CrTl2KF6 in Fm-3m, No. 225 | r²SCAN+U | volumetric mass density 5.98 g/cm³ | ΔE vs. competing phases -2 meV per atom